hydroxylated α-Al₂O₃(0001) with a bridging OH density of 15.3 nm⁻², band of the bend of OH bonded to two Al (mixed with the bend of OH bonded to two Al and Ti; the 3rd highest in wavenumber of 3 such; 2 modes per cell) at the reacting site after the step O-SiMe3* + TiCl4 → O-TiCl3* + SiMe3Cl (earlier: SiMe3(NMe2) binds at O-H and loses NMe2 as HNMe2), 1.4 nm² per periodic cell | DFT (PBEsol) (remark: not checked against measurements; the product may have lower forms; less sure, as it couples to atoms that were held; rough, from few k-points) | in-plane IR intensity per cell (x + y) 380 km/mol
alpha-cristobalite SiO₂ (101) surface carrying 4.9 × 10¹⁴ single silanols/cm², band of the bend of CH bonded to two O (the lower in wavenumber of 2 such; one mode per cell) at the reacting site after the step O-HfCl3* + HCOOH → O-HfCl2(O2CH)* + HCl (earlier: HfCl4 binds at O-H and loses Cl as HCl), 1.6 nm² per periodic cell | DFT (PBEsol) (remark: not checked against measurements; another conformer than in r2SCAN+rVV10; the product may have lower forms) | IR intensity per cell with the field normal to the surface 6.3 km/mol